Computed values

| Compound | Case | Functional | Remark | Result |
|---|---|---|---|---|
| vapor-phase SnH2(C2H4) splitting into neutral SnH2 and C2H4 fragments | - | CCSD(T)//ωB97X-D3(BJ) | not checked against measurements | dissociation energy at 0 K 0.50 eV |
| gas-phase dissociation GaMe2Et → GaMeEt + CH3 | - | r²SCAN-D4//ωB97X-D3(BJ) | not checked against measurements | dissociation energy at 0 K 2.96 eV |
| the reaction CH3CNHC* → CH3CNC* + H* on Ru(0001) | - | harmonic transition-state theory on r²SCAN+rVV10//rev-vdW-DF2 | the same calculation in rev-vdW-DF2 missed its lab check on barriers | log10 of the forward rate constant in s⁻¹ at 200 °C 1.6; log10 of the forward rate constant in s⁻¹ at 300 °C 3.6; log10 of the forward rate constant in s⁻¹ at 400 °C 5.1; log10 of the reverse rate constant in s⁻¹ at 300 °C, per site at unit coverages 0.3 |
| 0.5 ML O(3-fold hollow)/Mo(110)-(2×1) | C atom (bonded to 3 H and C; C-C 1.52 Å; one of 2 alike) of intact adsorbed GaEt3, at a coverage of 0.89/nm² | RPBE ΔSCF on r²SCAN+rVV10 geometries | not checked against measurements; at best metastable, as a reacted form is lower | C 1s core-electron binding energy shift (ΔCEBE) from C bonded to 3 H and C in an isolated GaEt3 molecule, with the adsorbate-free slab's work function added -1.54 eV |
| wurtzite Al0.75Sc0.25N doped with 4.17% B on the cation sites | σ = 0, single SQS configuration, Al34Sc12B2N48 | r²SCAN+rVV10 | - | effective coordination number around Al 4.0; average bond length of Al 1.899 Å; effective coordination number around Sc 4.0; average bond length of Sc 2.069 Å; effective coordination number around B 3.8; average bond length of B 1.672 Å |
| aqueous-phase ligand exchange [Cu(H2O)4]⁺ + C3H6NO2⁻ → [Cu(C3H6NO2)(H2O)] + 3 H2O | ligand, in any protonation state: β-alaninate | PBE0-D3(BJ)/SMD//B3LYP-D4 with no outer waters | the same calculation in ωB97M-V/SMD missed its lab check; the method's mean absolute error on like measurements is 8.8 log units | log10 of the complex formation constant at 25 °C 12.4 |
| a-InGaZnO4 | O atom (bonded to 2 In and 1 Ga; 3.08 Å from the defect) at interstitial H (charge -1; as H on metal; nearest metals Zn at 1.7 Å, Ga at 1.7 Å, Ga at 3.1 Å, In at 3.4 Å and In at 3.4 Å) | DFT (r2SCAN) | not checked against measurements; a learned potential made the glass; usually not the lowest form at this charge; includes a lasting rearrangement of the glass; without the cell's charged background, about 0.2 eV higher per unit of positive charge; with the core hole its sign may differ | O 1s XPS binding energy shift (initial-state approximation) referenced to the mean of all O sites in the defect-free film -0.45 eV; initial-state oxygen 1s core-electron binding energy minus that of the same atom without the defect 0.04 eV |
| β-Si3N4 | Mg substitutional on Si next to the N vacancy, charge -2, spin 1/2, on the N site with 3 Si at a mean 1.73 Å, about Cs symmetry, nucleus: N with 3 Si at 1.72 to 1.78 Å, 1.78 Å from the atom with the most spin, mean of 2 alike | hybrid DFT (HSE06) | - | smallest-magnitude principal value of the ¹⁴N hyperfine tensor 16.8 MHz; ¹⁴N HFC principal value A_ii (second largest in magnitude) 17.0 MHz; ¹⁴N HFC tensor principal value of greatest magnitude 23.1 MHz; core contribution to A_iso(¹⁴N) -1.60 MHz |